SnPbO$_{2}$ [P4mm], uniaxial strain ∥ [001]: -1%; PBE+D3(BJ); lattice parameter a: 3.924 angstrom; c: 4.810 angstrom; ρ: 8.027 g/cm3; mean distance to the closest neighbouring atom: 2.256 angstrom; minimum first-shell coordination distance d$_{min}$ of Sn: 2.220 angstrom; longest Sn bond length in the first coordination shell: 2.220 angstrom
Al$_{2}$In$_{2}$P$_{3}$As [R3m], (0001) biaxial strain, ε = -3.6%; DFT-PBE; lattice parameter a: 3.944 angstrom; c: 40.88 angstrom; ρ: 4.083 g/cm3; mean distance to the closest neighbouring atom: 2.411 angstrom; minimum first-shell coordination distance d$_{min}$ of As: 2.439 angstrom; longest As bond length in the first coordination shell: 2.649 angstrom
Cu2AlGaS4 [I-4]; DFT-PBEsol; lattice parameter a: 5.272 angstrom; c: 10.47 angstrom; ρ: 4.019 g/cm3; mean distance to the closest neighbouring atom: 2.273 angstrom
ordered Ge$_{0.2}$Si$_{0.8}$C [R3m], at 10 GPa; DFT-PBEsol; lattice parameter a: 2.948 angstrom; c: 41.56 angstrom; ρ: 3.902 g/cm3; mean distance to the closest neighbouring atom: 1.809 angstrom; minimum first-shell coordination distance d$_{min}$ of Ge: 1.873 angstrom; longest Ge bond length in the first coordination shell: 1.873 angstrom
PtKS$_{6}$I [P312]; DFT-PBEsol; lattice parameter a: 6.144 angstrom; c: 7.396 angstrom; ρ: 3.801 g/cm3; mean distance to the closest neighbouring atom: 2.456 angstrom
BaZrSb6 [C2/m], +2.4% biaxial strain in the (001) plane; DFT-PBE; lattice parameter a: 15.64 angstrom; b: 4.409 angstrom; c: 9.529 angstrom; ρ: 6.027 g/cm3; mean distance to the closest neighbouring atom: 2.990 angstrom; minimum first-shell coordination distance d$_{min}$ of Sb: 2.871 angstrom
SrCeO3 [P3m1], +2.4% biaxial strain in the (0001) plane; DFT-PBE; lattice parameter a: 3.954 angstrom; c: 5.927 angstrom; ρ: 5.705 g/cm3; mean distance to the closest neighbouring atom: 2.321 angstrom; minimum first-shell coordination distance d$_{min}$ of Sr: 2.445 angstrom; longest Sr bond length in the first coordination shell: 2.843 angstrom; vs observed: unstrained SrCeO3 (monoclinic perovskite): density 5.765 g/cm³ (theoretical density)
In3AlP2Sb2 [R3m]; DFT-PBEsol; lattice parameter a: 4.303 angstrom; c: 42.60 angstrom; ρ: 4.935 g/cm3; mean distance to the closest neighbouring atom: 2.610 angstrom; minimum first-shell coordination distance d$_{min}$ of Sb: 2.668 angstrom; longest Sb bond length in the first coordination shell: 2.784 angstrom
ScBiAl2O6 [I-42m], at 2.5 GPa; DFT (LDA); lattice parameter a: 5.118 angstrom; c: 7.381 angstrom; ρ: 6.939 g/cm3; mean distance to the closest neighbouring atom: 1.945 angstrom; minimum first-shell coordination distance d$_{min}$ of O: 1.845 angstrom; longest O bond length in the first coordination shell: 1.879 angstrom
MnAgNa$_{3}$O$_{3}$ [Cc]; PBE+U; lattice parameter a: 5.695 angstrom; b: 17.26 angstrom; c: 5.718 angstrom; lattice angle β of the conventional cell: 105.5 °
Na2Si2O5 [Ccc2], +0.5% biaxial strain in the (001) plane; DFT-r2SCAN; lattice parameter a: 6.431 angstrom; b: 15.64 angstrom; c: 4.926 angstrom; ρ: 2.441 g/cm3; mean distance to the closest neighbouring atom: 1.764 angstrom; minimum first-shell coordination distance d$_{min}$ of O: 1.589 angstrom; vs observed: unstrained Na2Si2O5 (phase not stated): density 2.496 g/cm³
β-diplatinum silicide, uniaxial strain ∥ [1$\bar{1}$00]: -1.5%; DFT-PBEsol; lattice parameter a: 6.433 angstrom; c: 3.565 angstrom; ρ: 16.11 g/cm3; mean distance to the closest neighbouring atom: 2.412 angstrom; minimum first-shell coordination distance d$_{min}$ of Si: 2.361 angstrom; longest Si bond length in the first coordination shell: 2.541 angstrom; vs observed: unstrained Pt2Si (β, Fe2P type, P-62m): a = 6.436, c = 3.569 Å, density 16.271 g/cm³ (X-ray density)